First-principles data

crystal  system  theory  remark  ZPE(gas) − ZPE(crystal) [kJ mol⁻¹]
solid Al(C3H9As)Br3 (C3H9As has SMILES C[As](C)C)  molecular solid, space group: P21/m, formula units per primitive cell: 2, packing: hypothetical, from the Ga analog  rev-vdW-DF2  this method missed its lab check on differences between like compounds  -2.1
solid Si8H8O12 (SMILES O1[SiH]2O[SiH]3O[SiH]4O[SiH]1O[SiH]1O[SiH](O2)O[SiH](O3)O[SiH](O4)O1)  molecular crystal, space group R-3, 1 formula unit per primitive cell  rev-vdW-DF2  this method missed its lab check on differences between like compounds  -3.0
solid Sn(StBu)4  molecular crystal in the P-421c structure, primitive cell of 2 formula units  rev-vdW-DF2  this method missed its lab check on differences between like compounds  -1.4
sublimation 1/3 In3(C2H6Sb)3(Me)6(s) → InC4H12Sb(g) (C2H6Sb has SMILES [CH3][Sb-][CH3])  molecular crystal in the P21/c structure, primitive cell of 4 formula units  rev-vdW-DF2  this method missed its lab check on differences between like compounds  -5.9
solid C3H9B3Cl3N3 (SMILES CN1B(Cl)N(C)B(Cl)N(C)B1Cl)  molecular crystal in the P-1 structure, primitive cell of 4 formula units  rev-vdW-DF2  this method missed its lab check on differences between like compounds  -2.5
solid Zr(C9H19O4Si2)2(OSiMe3)2 (C9H19O4Si2 has SMILES C[Si](C)(C)OC(=O)C=C([O-])O[Si](C)(C)C)  molecular crystal in the C2/c structure, primitive cell of 2 formula units  rev-vdW-DF2  this method missed its lab check on differences between like compounds; the volume may be wrong, to judge by measurements  -7.5
sublimation 1/3 Ga3(NMe2)3H6(s) → GaC2H8N(g)  molecular crystal in the P21/c structure, primitive cell of 4 formula units  rev-vdW-DF2  this method missed its lab check on differences between like compounds  -6.7
sublimation 1/2 In2(C2H6NO)2(Me)4(s) → InC4H12NO(g) (C2H6NO has SMILES CN(C)[O-])  molecular solid, space group: P21/c, formula units per primitive cell: 2, packing: hypothetical, from the Ga analog  rev-vdW-DF2  this method missed its lab check on differences between like compounds; the real compound may be bridged, and far less volatile  -5.2
sublimation Ga2(C8H15N2)2(Et)4(s) → Ga2(C8H15N2)2(Et)4(g) (C8H15N2 has SMILES CCC(C)N=C1CCC[N-]1)  molecular solid, space group: P21/c, formula units per primitive cell: 2, packing: hypothetical, from the Al analog  rev-vdW-DF2  this method missed its lab check on differences between like compounds  -2.2
SiH4(cr)  molecular crystal, space group P212121, 4 formula units per primitive cell, hypothetical packing copied from the Ge analogue  rev-vdW-DF2  this method missed its lab check on differences between like compounds; the crystal has an imaginary mode  -3.4
sublimation Zn2(C10H24N3O)2(Et)2(s) → Zn2(C10H24N3O)2(Et)2(g) (C10H24N3O has SMILES CN(C)CC([O-])(CN(C)C)CN(C)C)  molecular crystal, sp. gr. P-1, Z(primitive) = 1  rev-vdW-DF2  this method missed its lab check on differences between like compounds  -4.2
Ti(C5H5)2Cl2(cr)  molecular solid, space group: P-1, formula units per primitive cell: 4, packing: hypothetical, from the Zr analog  rev-vdW-DF2  this method missed its lab check on differences between like compounds  -2.7
sublimation Al2(C4H7O3)2(Me)4(s) → Al2(C4H7O3)2(Me)4(g) (C4H7O3 has SMILES COC(=O)C(C)[O-])  molecular solid, space group: P21/c, formula units per primitive cell: 2, packing: hypothetical, from the Ga analog  rev-vdW-DF2  this method missed its lab check on differences between like compounds  -8.2
sublimation 1/2 Cd2(S2CNEt2)4(s) → CdC10H20N2S4(g)  molecular crystal in the P21/c structure, primitive cell of 2 formula units  rev-vdW-DF2  this method missed its lab check on differences between like compounds  -3.2
sublimation 1/2 Ti2(C6H15NSi)2(NMe2)4(s) → TiC10H27N3Si(g) (C6H15NSi has SMILES CC(C)(C)[Si](C)(C)[N-2])  molecular crystal in the P21/c structure, primitive cell of 2 formula units  rev-vdW-DF2  this method missed its lab check on differences between like compounds  -4.2
Au(PF3)Cl(cr)  molecular crystal, SG Pnma, 4 f.u./primitive cell  rev-vdW-DF2  this method missed its lab check on differences between like compounds  -1.8